Simulation summary

[r2SCAN+rVV10] bare NiAl (110) substrate, surface Al atom (bonded to 6 Ni and 3 Al, and to Cl of the adsorbate; 0.1 Å above the adsorbate-free surface's top heavy atom) beside intact adsorbed MoOCl4, coverage 1.08 per nm² (remark: may be in another magnetic state; at best metastable, as a reacted form is lower): shortest Al–Ni bond length = 2.49 angstrom, maximum bond distance r_max(Al–Ni) = 2.63 angstrom, shortest Al-Al bond distance = 2.88 angstrom, longest Al-Al bond distance = 2.98 angstrom, surface–adsorbate Al–Cl bond length = 2.33 angstrom